1. AlNi$_{3}$Y$_{2}$Si$_{4}$ (space group P-4m2, No. 115), neutral aluminum interstitial, 30-atom cell, chemical potentials of the pure elements: PET-OMAD-S (machine-learned potential) defect formation energy 2.90 eV
2. Hf2TiTe6, neutral Te vacancy (next to 3 Hf) in a sheet, 27-atom cell, from the pure elements: rev-vdW-DF2 (remark: doubtful: it includes the strain energy of another functional's geometry) defect formation energy 2.59 eV
3. Ru$_{3}$BiO$_{6}$ (space group R3, No. 146), neutral oxygen vacancy (4-fold site), 30-atom cell, chemical potentials of the pure elements: DFT-PBEsol defect formation energy 2.26 eV
4. Zn$_{3}$BeS$_{2}$Se$_{2}$ (space group Cmm2, No. 35), neutral selenium vacancy, 32-atom cell, chemical potentials of the pure elements: DFT-HSE06 (remark: doubtful: it includes the strain energy of another functional's geometry) defect formation energy 3.39 eV
5. Ru$_{2}$BiScO$_{6}$ (space group R3, No. 146), neutral oxygen vacancy (3-fold site), 30-atom cell, chemical potentials of the pure elements: BEEF-vdW (remark: doubtful: it includes the strain energy of another functional's geometry) defect formation energy 3.16 eV
6. Al$_{2}$Ga$_{2}$NP$_{3}$ (space group P3m1, No. 156), neutral nitrogen on the aluminum site (next to 4 P), 32-atom cell, chemical potentials of the pure elements: MACE-MPA-0 (machine-learned potential) defect formation energy 3.86 eV
7. Al$_{3}$In$_{2}$P$_{5}$ (space group Cm, No. 8), neutral phosphorus vacancy (site 3 of 5), 30-atom cell, chemical potentials of the pure elements: DFT-PBEsol (remark: doubtful) defect formation energy 2.65 eV
8. ZrHfCS (space group R3m, No. 160), neutral sulfur vacancy, 28-atom cell, chemical potentials of the pure elements: r2SCAN+SOC (remark: doubtful: it includes the strain energy of another functional's geometry) defect formation energy 4.66 eV
9. AlGa$_{3}$NP$_{3}$ (space group R3m, No. 160), neutral gallium vacancy (next to 1 Ga and 3 N), 32-atom cell, chemical potentials of the pure elements: PET-MAD-S 1.6 (machine-learned potential) defect formation energy 1.54 eV
10. Pd$_{9}$Ti$_{2}$Mg (space group P4/mmm, No. 123), neutral palladium vacancy (site 1 of 4), 48-atom cell, chemical potentials of the pure elements: DFT-r2SCAN defect formation energy 1.61 eV
11. Al$_{6}$GaP$_{4}$As$_{3}$ (space group R3m, No. 160), neutral aluminum on the arsenic site (site 1 of 3), 42-atom cell, chemical potentials of the pure elements: DFT-PBEsol defect formation energy 3.68 eV
12. Sn$_{6}$Ge$_{9}$Si (space group Cm, No. 8), neutral germanium vacancy (site 9 of 9), 32-atom cell, chemical potentials of the pure elements: DFT-HSE06 (remark: doubtful: it includes the strain energy of another functional's geometry) defect formation energy 2.21 eV
13. Ta$_{2}$TiMgO$_{8}$ (space group C2, No. 5), neutral oxygen vacancy (next to 2 Ta and 1 Ti), 48-atom cell, chemical potentials of the pure elements: SevenNet-l3i5+D3(BJ) (machine-learned potential) defect formation energy 5.06 eV
14. AuMn$_{2}$N (space group R-3m, No. 166), neutral nitrogen vacancy, 28-atom cell, chemical potentials of the pure elements: DFT-HSE06 (remark: doubtful: it includes the strain energy of another functional's geometry) defect formation energy 0.26 eV
15. RuZr$_{2}$Ge$_{2}$ (space group P4/mbm, No. 127), neutral ruthenium interstitial, 30-atom cell, chemical potentials of the pure elements: r2SCAN+rVV10 defect formation energy 1.50 eV
16. Sn$_{3}$Ag$_{4}$Se$_{8}$ (space group R-3m, No. 166), neutral selenium vacancy (4-fold site), 30-atom cell, chemical potentials of the pure elements: DFT-PBEsol defect formation energy 2.13 eV
17. CuCa$_{4}$ (space group P-1, No. 2), neutral calcium vacancy (7-fold site), supercell size: 30 atoms, chemical potential limit: Cu-rich: DFT-r2SCAN (remark: doubtful: a label or description may not fit the structure that was computed) defect formation energy 1.28 eV
18. Al$_{3}$AuY$_{3}$Si$_{2}$ (space group P31m, No. 157), neutral silicon vacancy, 27-atom cell, chemical potentials of the pure elements: DFT-PBEsol defect formation energy 2.02 eV
19. TaCoAl2 (space group P4/mmm), neutral Al vacancy, 32-atom cell, from the pure elements: rev-vdW-DF2 (remark: doubtful: it includes the strain energy of another functional's geometry) defect formation energy 3.08 eV
20. Ge$_{4}$Si$_{3}$ (space group Cm, No. 8), neutral silicon vacancy (site 4 of 6), supercell size: 42 atoms, chemical potential limit: Ge-rich: DFT-r2SCAN (remark: doubtful: a label or description may not fit the structure that was computed) defect formation energy 3.16 eV
21. CoMoV$_{2}$ (space group Fm-3m, No. 225), neutral vanadium on the cobalt site, 32-atom cell, chemical potentials of the pure elements: DFT-PBEsol defect formation energy -0.32 eV
22. Cu$_{4}$Rh (space group I4/m, No. 87), neutral rhodium vacancy, supercell size: 30 atoms, chemical potential limit: Rh-rich: SevenNet-l3i5 (machine-learned potential) defect formation energy 1.03 eV
23. RhCu7 (space group Fm-3m), neutral Rh-on-Cu antisite (next to 12 Cu), 32-atom cell, Rh-rich: DFT (LDA) (remark: doubtful: it includes the strain energy of another functional's geometry) defect formation energy 0.50 eV
24. MnCaBaTe$_{3}$ (space group Cmcm, No. 63), neutral manganese on the tellurium site (6-fold site), 36-atom cell, chemical potentials of the pure elements: DFT-PBEsol (remark: not the ground state) defect formation energy 5.76 eV
25. Bi$_{5}$Sb$_{7}$ (space group Cm, No. 8), neutral antimony vacancy (site 1 of 5), supercell size: 36 atoms, chemical potential limit: Bi-rich: optB86b-vdW (remark: doubtful: it includes the strain energy of another functional's geometry) defect formation energy 1.24 eV
26. TiTa6W5 (space group Immm), neutral Ti-on-W antisite (site 1 of 3), 24-atom cell, from the pure elements: DFT-HSE06 (remark: doubtful: it includes the strain energy of another functional's geometry) defect formation energy 0.45 eV
27. NpAs$_{2}$ (space group P4/nmm, No. 129), neutral arsenic vacancy (5-fold site), supercell size: 24 atoms, chemical potential limit: Np-rich: DFT-r2SCAN defect formation energy 0.39 eV
28. Rh$_{4}$Mg$_{8}$Ca (space group C2/m, No. 12), neutral magnesium on the rhodium site, 26-atom cell, chemical potentials of the pure elements: DFT-HSE06 (remark: doubtful: it includes the strain energy of another functional's geometry) defect formation energy 1.32 eV
29. Ta4InC2As (space group P-6m2), neutral In vacancy, 32-atom cell, from the pure elements: r2SCAN-L (remark: doubtful: it includes the strain energy of another functional's geometry) defect formation energy 1.83 eV
30. Rh$_{6}$SrSiAs$_{3}$ (space group P-6m2, No. 187), neutral arsenic interstitial, 33-atom cell, chemical potentials of the pure elements: DFT-r2SCAN defect formation energy 4.48 eV
31. SnGe$_{14}$Si (space group R3m, No. 160), neutral germanium vacancy (site 1 of 14), 48-atom cell, chemical potentials of the pure elements: PET-OMat-S (machine-learned potential) defect formation energy 2.64 eV
32. CuAg$_{3}$Pd$_{12}$ (space group P4/mmm, No. 123), neutral silver vacancy (site 2 of 2), 32-atom cell, chemical potentials of the pure elements: DFT-r2SCAN defect formation energy 1.50 eV